First-principles data

rev-vdW-DF2 run on reaction Ru(PhEt)(chd)* → Ru(cyclo[CH2CHCHCHCHCH])(PhEt)* + H* on Ru(0001), PhEt: ethylbenzene, chd: 1,3-cyclohexadiene (remark: this method missed its lab check) finished: activation energy from the adsorbed reactant = 1.18 eV, saddle-point energy with respect to the gaseous reactant = -0.76 eV
rev-vdW-DF2 run on the reaction Mo(CH2CHCH2)* → Mo(CH2CHCH)* + H* on Mo(110) (remark: this method missed its lab check) finished: activation energy from the adsorbed reactant = 0.83 eV
r2SCAN+rVV10//rev-vdW-DF2 run on the reaction Ir(chd)* → Ir(cyclo[CH2CHCHCHCHCH])* + H* on Ir(111), chd: 1,3-cyclohexadiene (remark: the same calculation in rev-vdW-DF2 missed its lab check) finished: activation energy from the adsorbed reactant = 0.59 eV
r2SCAN+rVV10//rev-vdW-DF2 run on CH3F* dissociation to CH3* + F* at the (111) surface of rhodium (remark: the same calculation in rev-vdW-DF2 missed its lab check; only an estimate, as no saddle converged; the slab's lower magnetic state isn't used) finished: activation energy from the adsorbed reactant = 0.93 eV, saddle-point energy with respect to the gaseous reactant = 0.56 eV